{"compound": "SiO2 (silica)", "space_group": "P41212, No. 92", "system": "(001) face, α-cristobalite structure, 20.7 Å slab, relaxed in the 1×1 cell, cut between atomic planes 0.79 Å apart, with O outermost on both sides, for the O atom 1.58 Å below the outermost atom", "method": "r²SCAN", "remark": "may depend on the slab's thickness; the slab may have begun to change phase, so it may depend on the thickness", "vertical shift from the bulk lattice site (positive towards the vacuum) [Å]": -0.77, "lateral atomic relaxation from the bulk-truncated position [Å]": 1.12, "net Bader charge [e]": -1.63, "closest O-Si contact [Å]": 1.606}
{"compound": "polar orthorhombic hafnium oxide", "space_group": "Pca21, No. 29", "system": "Y-on-Hf substitution complexed with a F-on-O substitution (Y_Hf–F_O), charge +1, spin 1/2, on the O site with 3 Hf at a mean 2.10 Å, about C1 symmetry, nucleus: F with 2 Hf at 2.18 to 2.23 Å, 1 Y at 2.20 Å and 1 O at 2.40 Å, part of the defect, 3.16 Å from the atom with the most spin", "method": "HSE", "remark": "the electron may be partly the host's own; in a test radical the isotropic part was over 25% off the all-electron value", "¹⁹F principal hyperfine coupling constant (smallest in magnitude) [MHz]": -1.90, "¹⁹F principal hyperfine coupling constant (intermediate in magnitude) [MHz]": 2.13, "largest-magnitude principal value of the ¹⁹F hyperfine tensor [MHz]": -3.03, "core-polarisation correction to a_iso(¹⁹F) [MHz]": 0.03}
{"compound": "a shorted capacitor of wurtzite Ga0.67Sc0.33N (0001) between Ag(111) electrodes", "system": "8 cation planes thick, ordered alloy with zigzag chains of the rarer cation, fcc Ag strained to fit the film, abrupt single-domain model, at the interface that the polarization points toward", "method": "r²SCAN+rVV10", "remark": "not checked against measurements", "distance between the film's outermost cation plane and the first electrode plane [Å]": 2.47, "buckling Δz of the first electrode plane [Å]": 0.34, "electrode Bader charge (half nearest the interface) [e/nm²]": -2.06, "average Bader charge of the film's outermost N atoms [e]": -1.64, "furthest extent of the film's nitrogen beyond its last cation layer towards the electrode [Å]": -0.62}
{"compound": "amorphous Ga-Zn oxide (Ga:Zn = 2:1)", "system": "O atom (bonded to 3 Ga at 1.84 to 2.00 Å), defect-free, quenched sample 8", "method": "LAK on r²SCAN geometries", "remark": "such values missed their lab check; a learned potential made the glass", "electric quadrupole coupling constant C_Q of the O-17 nucleus [MHz]": 4.04}
{"compound": "wurtzite GaN", "space_group": "P63mc", "system": "Li on Ga's site next to a vacancy of N, charge 0, spin 1/2, about Cs symmetry, nucleus: Ga with 3 N at 1.90 to 1.91 Å, with the most spin, mean of 2 alike", "method": "HSE", "remark": "this charge is never the stable one", "⁶⁹Ga nuclear quadrupole coupling eQV_zz/h [MHz]": 73.8, "asymmetry parameter of the electric-field-gradient (EFG) tensor": 0.04, "net unpaired spin inside the atomic Voronoi polyhedron [electrons]": 0.203, "l = 0 projected spin population in the atom's PAW sphere [electrons]": 0.012, "atomic p spin population ρp (PAW sphere) [electrons]": 0.054, "Nd↑ − Nd↓ in the atom's PAW sphere [electrons]": 0.008}
{"compound": "AuAl2 (purple plague)", "space_group": "Fm-3m, No. 225", "system": "Fe diffusion via vacancies, on Al's site, paired with a vacancy of Al", "method": "PBEsol on r²SCAN geometries", "remark": "not checked against measurements", "solute–vacancy binding energy (positive = attractive) [eV]": 0.29}
{"compound": "beta-gallium oxide", "system": "vacancy on the O sublattice complexed with an Al-on-Ga substitution (V_O–Al_Ga), on the O site with 3 Ga neighbours at a mean 1.91 Å and the Ga site with 6 O neighbours at a mean 2.00 Å, net spin 0 μB at charge +2 and 1 μB at charge +1, in a metastable form at charge +2", "method": "HSE", "remark": "one charge is never the lowest (negative U); the pair isn't bound at some charges; one vibration describes it poorly; the host also self-traps holes; such barriers missed their lab check, and real ones can be far lower", "classical h⁺ capture barrier (CCD curve crossing, q_initial = +1) [eV]": 0.48}
{"compound": "bare Cu(110)", "system": "surface Cu atom (bonded to 7 Cu, and to C of the adsorbate; 0.1 Å above the adsorbate-free surface's top heavy atom; Cu-Cu 2.46 to 2.54 Å, Cu-adsorbate C 2.08 Å) beside the adsorbed product of the step CoCp(CO)2 → Co(C5H5)(CO)* + CO*, coverage 0.93 per nm²", "method": "r²SCAN ΔSCF on r²SCAN+rVV10 geometries", "remark": "its lab check passed, but had no case like this; the product may have lower forms", "BE(Cu 2p3/2) relative to the Fermi edge with single-line experimental calibration [eV]": 932.80, "copper 2p3/2 core-electron binding energy shift (ΔCEBE) from the same level in the substrate [eV]": 0.00, "ΔBE_initial(Cu 2p3/2) vs. substrate peak [eV]": -0.14, "Cu 2p3/2 XPS shift due to final-state effects, measured from the substrate's own peak [eV]": 0.14}
{"compound": "bulk ZnO (P63mc) in which germanium occupies 2.78% of the zinc positions (impurity density 1.2×10²¹ cm⁻³)", "system": "periodic array of neutral dopants, at the undoped r2SCAN lattice, site symmetry 3m, no spin-orbit coupling", "method": "LAK on r²SCAN geometries", "remark": "the same calculation in HSE06 missed its lab check; another form is close in energy, and other methods may prefer it", "m*_opt ∥ c (undoped host, rigid bands, same n) [m0]": 0.549, "rigid-band optical mass m*_opt perpendicular to c of the undoped crystal at matched electron density [m0]": 0.567}
{"compound": "monoclinic zirconia", "system": "Ga-on-Zr substitution complexed with a F-on-O substitution (Ga_Zr–F_O), charge -1, spin 1/2, on the O site with 3 Zr at a mean 2.09 Å, about C1 symmetry, nucleus: Zr with 7 O at 2.03 to 2.30 Å, 3.44 Å from the atom with the most spin", "method": "DD-PBE0 on HSE06 geometries", "remark": "this charge is never the stable one; the isotropic part lacks core polarization", "Zr-91 spin-dipolar hyperfine constant A_dip (A∥ = A_iso + 2A_dip) [MHz]": 0.51}
{"compound": "Al2SbAs", "space_group": "P-4m2, No. 115", "system": "Ni-on-Al substitution (Ni_Al), an ordered alloy, with the pure elements as reservoirs", "method": "r²SCAN+rVV10 with HSE06 band edges", "remark": "not checked against measurements", "formation energy with the Fermi level at midgap [eV]": 1.78, "q minimizing the formation energy E_f(q) at EF = Eg/2 above the VBM [e]": -1}
{"compound": "amorphous mixed oxide of indium, gallium and zinc in the atomic proportions 2:1:3", "system": "O atom (bonded to 3 In and 2 Zn; 2.71 Å from the defect) at an O vacancy (charge 0; the missing O was bonded to 1 In and 3 Zn; nearest metals In at 1.4 Å, Zn at 1.9 Å, Zn at 2.0 Å, Zn at 2.2 Å and Zn at 3.2 Å)", "method": "r²SCAN", "remark": "such values missed their lab check; a learned potential made the glass", "electric quadrupole coupling constant C_Q of the O-17 nucleus [MHz]": -2.19, "EFG tensor asymmetry": 0.10}
{"compound": "bare Al(111)", "system": "Hf atom (bonded to 3 N and 5 C) of intact adsorbed HfCp(NMe2)3, coverage 0.91 per nm²", "method": "r²SCAN+rVV10", "shortest Hf–N bond [Å]": 2.00, "Hf-N bond length (max) [Å]": 2.28, "shortest Hf–C bond [Å]": 2.49, "Hf-C bond length (max) [Å]": 2.53, "height along the surface normal, measured from the adsorbate-free slab's topmost heavy atom [Å]": 4.3}
{"compound": "Se-substituted polar orthorhombic HfO2 (Pca2_1) with Se on 1.56% of the anion sites", "system": "stress-free, Hf32O63Se cell", "method": "LDA", "remark": "not checked against measurements", "mean high-frequency relative permittivity": 5.31}
{"compound": "tetragonal SrTiO3(001) with a SrO top layer, originally bare, after O-to-Br substitution of 2.5 O per nm² at 2 Br per replaced O", "system": "1.21 nm² cell", "method": "r²SCAN+rVV10", "remark": "a rebuilt layer, which a real surface needn't reach; from a provisional projection", "mean ICOHP of Br–Ti pairs for added Br bonded to 4 Sr and 1 Ti [eV]": -0.86, "mean Ti–Br bond order ICOBI for added Br bonded to 4 Sr and 1 Ti": 0.15, "mean Sr–Br ICOHP for added Br bonded to 4 Sr and 1 Ti [eV]": -0.73, "mean Br-Sr bond order ICOBI for added Br bonded to 4 Sr and 1 Ti": 0.10}
{"compound": "pristine Co(0001)", "system": "surface Co atom (bonded to 9 Co, and to C and W of the adsorbate; level with the adsorbate-free surface's top heavy atom) beside the adsorbed product of the step W(CO)5* → W(CO)4* + CO* (earlier: W(CO)6 dissociates at its bond to CO), coverage 1.19 per nm²", "method": "r²SCAN on r²SCAN+rVV10 geometries", "remark": "the product may have lower forms", "ground-state QTAIM charge of Co [e]": -0.06, "net Bader charge of the core-ionized cobalt atom, core-hole charge included [e]": -0.12, "ground-state spin moment localized on Co [Bohr magnetons]": 1.44, "Co local spin moment in the core-ionized state [Bohr magnetons]": 0.27}
{"compound": "rutile tin dioxide", "space_group": "P42/mnm, No. 136", "system": "Cr-on-Sn substitution (Cr_Sn), charge 0, spin 1, about D2h symmetry, nucleus: O with 3 Sn at 2.05 to 2.07 Å, 3.8 Å from the atom with the most spin, mean of 4 alike", "method": "PBEsol on HSE06 geometries", "Fermi contact hyperfine coupling a_iso of ¹⁷O [MHz]": -3.79, "anisotropic part b of the ¹⁷O hyperfine interaction (A∥ = a_iso + 2b) [MHz]": -0.41, "CQ(¹⁷O) [MHz]": 6.43, "net unpaired spin inside the atomic Voronoi polyhedron [electrons]": 0.006}
{"compound": "short-circuited WSi2(001)/HfO2(001)/WSi2(001) capacitor with a ferroelectric Pca2_1 film and Si-terminated electrodes", "system": "8 cation planes thick, tetragonal WSi2 strained to fit the film, abrupt single-domain model, polarization counted from cubic fluorite, polarized from bottom to top, with one O moved from the film's outermost layer into the electrode at the bottom interface, one per 52 Å², neutral cell, planes counted from the interface that the polarization points away from", "method": "r²SCAN+rVV10", "remark": "not checked against measurements", "defect-induced band shift in cation layer 7 with respect to the Fermi level [eV]": -0.04, "defect-induced band shift in cation layer 8 with respect to the Fermi level [eV]": -0.02}
{"compound": "subsurface interstitial O under the stepped Rh(211) surface", "system": "the most weakly bound atom of an adsorbed layer of 9.9 O atoms/nm² (7 per cell), with the others left on the surface, most stable site 2.15 to 4.3 Å deep", "method": "rev-vdW-DF2", "remark": "this method missed its lab check on pure metals", "E − E(O on surface) [eV]": 2.01}
{"compound": "H2O2 on the bare nickel (111) surface", "system": "coverage 1.20 per nm², reacted: split into 2 × OH (on Ni), 1 O-O bond opened", "method": "rev-vdW-DF2", "remark": "the same calculation in r2SCAN+rVV10 missed its lab check; other products may be lower", "E_ads for reactive adsorption from the gas phase (negative if exothermic) [eV]": -4.08}
{"compound": "non-crystalline In-Ga oxide of metal composition In:Ga = 2:1", "system": "O atom (bonded to 4 In; 3.12 Å from the defect) at an O vacancy (charge +2; the missing O was bonded to 4 In; nearest metals In at 2.3 Å, In at 2.4 Å, In at 2.5 Å, In at 2.8 Å and In at 3.0 Å)", "method": "r²SCAN", "remark": "not checked against measurements; a learned potential made the glass; without the cell's charged background, about 0.2 eV higher per unit of positive charge; with the core hole its sign may differ", "initial-state O 1s core-level shift (CLS) from the mean O binding energy in the defect-free film [eV]": 0.39, "initial-state chemical shift of the O 1s XPS binding energy from the same atom's defect-free value [eV]": 0.03}
{"compound": "HfZrO4 (HZO)", "space_group": "Pc, No. 7", "system": "Sr-on-Hf substitution complexed with a La-on-Zr substitution (Sr_Hf–La_Zr), an ordered alloy, in its lowest form at each charge", "method": "DD-r²SCAN", "remark": "not checked against measurements", "relaxation volume ΔV_rel of the -1 charge state, Fermi energy at the valence band edge [Å3]": 28.4, "relaxation volume at charge -1, Fermi level at the bottom of the conduction band [Å3]": 26.3, "∂E^f/∂ε_biax, (001) plane, tensile ε > 0, q = -1, EF = VBM [meV/%]": -488, "strain coefficient of the formation energy for uniaxial stress along [100], tension positive, charge state q = -1, EF = VBM [meV/%]": -73}
{"compound": "cubic scandium oxide", "system": "Mo interstitial (Mo_i)", "method": "DD-RSH-CAM", "shortest Mo–O bond length, q = 0 [Å]": 2.19}
{"compound": "NbN (niobium nitride)", "space_group": "P-6m2, No. 187", "system": "Hf-on-Nb substitution (Hf_Nb)", "method": "r²SCAN", "q_Bader(Hf) [e]": 1.90, "local magnetic moment on Hf [Bohr magnetons]": 0, "V_rel [Å3]": 1.7, "closest Hf-N contact [Å]": 2.25, "closest Hf-Nb contact [Å]": 2.89}